Computed values

formula  space group  system  method  theoretical band-gap energy [eV]
Ca$_{3}$Fe$_{2}$O$_{5}$Br$_{2}$  I4/mmm  (001) in-plane biaxial strain of -4.5%  r2SCAN+D3(BJ)  0.0
Pb$_{2}$Cr$_{3}$As$_{2}$O$_{2}$  I-4m2  -  HSE06 hybrid DFT  0.0
Ta$_{8}$Ru  I4/mmm  (100) in-plane biaxial strain of +3%  DFT (PBEsol)  0.0
C$_{10}$H$_{6}$As$_{4}$O$_{4}$  Fmmm  (001) in-plane biaxial strain of +2.4%  rVV10  0.0